Within PET-OMat-S (machine-learned potential), Pd2Au3 intermetallic in P4/mmm, No. 123 is found to have a formation energy from the elements of -0.08 eV atom⁻¹.

Within PET-MAD-S 1.6 (machine-learned potential), PbMgSSe in Pmm2, No. 25 is found to have a formation energy from the elements of -0.99 eV atom⁻¹.